| Crystal | Case | Theory | Remark | Alloy formation energy referenced to the corresponding SnGeSe₄ and SnGeTe₄ sheets [meV atom⁻¹] |
|---|---|---|---|---|
| GeSeSnTe₃ | isolated sheet | PBEsol | doubtful: the cell and its end members may not have kept one structure | 20.27 |